DFT results

| compound | system | functional | remark | Si 2p CLS vs. mean BE inside the Si [eV] | Si 2p binding-energy shift in the initial-state approximation, referenced to the mean line inside the silicon [eV] | Si 2p final-state shift vs. the mean BE inside the Si layer [eV] |
|---|---|---|---|---|---|---|
| nitrided SiO$_2$ film on the Si(001) substrate | Si atom (bonded to 4 O at 1.60 to 1.62 Å; 5.7 Å into the amorphous SiO2 from the interface) in a stack | PBEsol ΔSCF on HSE06 geometries | atoms' shifts narrowly missed their lab check; one small model of the interface; the frozen core made Si's shifts 12% too large in test molecules; includes this model's interface dipole | 3.83 | 1.51 | 2.32 |